DFT results

Q: What does r2SCAN give for MoW₂Ru₉ in P3̄m1, no. 164 (remark: without LO-TO splitting)?
A: The highest optical phonon frequency at Γ is 235 cm^-1.

Task: estimate the r2SCAN result for TiMnRhSn in F-43m (on the lattice of TiMnCoSn) (remark: without LO-TO splitting).
Answer: highest optical phonon frequency at Γ 286 cm^-1

Task: estimate the PET-OMat-S (machine-learned potential) result for antiperovskite Mn₄N in Pm3̄m, no. 221 (+1.5% [001] uniaxial strain, lateral dimensions fixed) (remark: without LO-TO splitting).
Answer: highest optical phonon frequency at Γ 617 cm^-1

Q: What does PBEsol give for Fr₆H₂BrCl₃ in Cm, no. 8 (+3% (100) biaxial strain, out-of-plane dimension fixed) (remark: without LO-TO splitting)?
A: The highest optical phonon frequency at Γ is 501 cm^-1.